Simulation summary

r2SCAN run on brownmillerite Ca₂Al₂O₅ finished: mean linear thermal expansion at 300 K = 9.8 ppm/K, fully quasi harmonic thermal expansion at 300 K = 10.6 ppm/K, mean Gruneisen parameter at 300 K = 1.65, thermal pressure at 300 K = 4.4 MPa/K, zero point swelling = 0.93 % of volume, volume at 300 K = 11.44 Å³/atom
r2SCAN run on YGe₃ (Cmcm) finished: mean linear thermal expansion at 300 K = 17.2 ppm/K, electrons part of thermal expansion = 0.1 ppm/K, mean Gruneisen parameter at 300 K = 2.12, thermal pressure at 300 K = 4.1 MPa/K, zero point swelling = 0.46 % of volume, volume at 300 K = 21.01 Å³/atom
r2SCAN run on pyrochlore Gd₂Ru₂O₇ finished: mean linear thermal expansion at 300 K = 7.6 ppm/K, mean linear thermal expansion from 300 to 1000 K = 8.8 ppm/K, fully quasi harmonic thermal expansion at 300 K = 7.9 ppm/K, mean Gruneisen parameter at 300 K = 1.70, thermal pressure at 300 K = 4.6 MPa/K, zero point swelling = 0.64 % of volume
r2SCAN run on La3NiInS7 (P63) finished: mean linear thermal expansion at 300 K = 9.2 ppm/K, mean linear thermal expansion from 300 to 1000 K = 9.8 ppm/K, fully quasi harmonic thermal expansion at 300 K = 9.5 ppm/K, mean Gruneisen parameter at 300 K = 0.94, thermal pressure at 300 K = 1.5 MPa/K, zero point swelling = 0.43 % of volume
r2SCAN run on Co₂AlSi₂ (P-3m1) finished: mean linear thermal expansion at 300 K = 9.3 ppm/K, mean linear thermal expansion from 300 to 1000 K = 10.5 ppm/K, fully quasi harmonic thermal expansion at 300 K = 9.7 ppm/K, electrons part of thermal expansion = 0.1 ppm/K, mean Gruneisen parameter at 300 K = 1.79, thermal pressure at 300 K = 5.3 MPa/K
r2SCAN run on Ti₂Si (I4/mcm) finished: mean linear thermal expansion at 300 K = 7.6 ppm/K, mean linear thermal expansion from 300 to 1000 K = 8.5 ppm/K, fully quasi harmonic thermal expansion at 300 K = 7.8 ppm/K, electrons part of thermal expansion = 0.1 ppm/K, mean Gruneisen parameter at 300 K = 1.41, thermal pressure at 300 K = 3.3 MPa/K
r2SCAN run on orthorhombic PdGe finished: mean linear thermal expansion at 300 K = 12.4 ppm/K, fully quasi harmonic thermal expansion at 300 K = 13.4 ppm/K, electrons part of thermal expansion = 0.1 ppm/K, mean Gruneisen parameter at 300 K = 2.00, thermal pressure at 300 K = 4.9 MPa/K, zero point swelling = 0.41 % of volume
r2SCAN run on 2H-YCuO₂ finished: mean linear thermal expansion at 300 K = 2.5 ppm/K, mean linear thermal expansion from 300 to 1000 K = 3.7 ppm/K, fully quasi harmonic thermal expansion at 300 K = 2.6 ppm/K, mean Gruneisen parameter at 300 K = 0.42, thermal pressure at 300 K = 0.92 MPa/K, zero point swelling = 0.55 % of volume
r2SCAN run on C40 TiSi2 (P6222) finished: mean linear thermal expansion at 300 K = 9.6 ppm/K, mean linear thermal expansion from 300 to 1000 K = 10.7 ppm/K, fully quasi harmonic thermal expansion at 300 K = 10.0 ppm/K, electrons part of thermal expansion = 0.1 ppm/K, mean Gruneisen parameter at 300 K = 1.63, thermal pressure at 300 K = 4.2 MPa/K [measured: TiSi2 (Fddd): linear thermal expansion coefficient = 10.5 10⁻⁶/K (mean coefficient)]
r2SCAN+rVV10 run on 1T-RhTe₂ finished: mean linear thermal expansion at 300 K = 12.8 ppm/K, fully quasi harmonic thermal expansion at 300 K = 14.6 ppm/K, electrons part of thermal expansion = 0.1 ppm/K, mean Gruneisen parameter at 300 K = 1.20, thermal pressure at 300 K = 2.0 MPa/K, zero point swelling = 0.31 % of volume
r2SCAN run on 2H-SiC (P6₃mc) finished: mean linear thermal expansion at 300 K = 2.4 ppm/K, mean linear thermal expansion from 300 to 1000 K = 4.2 ppm/K, fully quasi harmonic thermal expansion at 300 K = 2.4 ppm/K, mean Gruneisen parameter at 300 K = 0.74, thermal pressure at 300 K = 1.6 MPa/K, zero point swelling = 0.80 % of volume [measured: SiC (phase not stated): linear thermal expansion coefficient = 4.5 10⁻⁶/K, Grüneisen parameter = 0.76 (high-temperature value, thermal expansion)]
r2SCAN run on V₂B₃ (Cmcm) finished: mean linear thermal expansion at 300 K = 5.6 ppm/K, mean linear thermal expansion from 300 to 1000 K = 7.5 ppm/K, fully quasi harmonic thermal expansion at 300 K = 5.7 ppm/K, electrons part of thermal expansion = 0.1 ppm/K, mean Gruneisen parameter at 300 K = 1.48, thermal pressure at 300 K = 4.7 MPa/K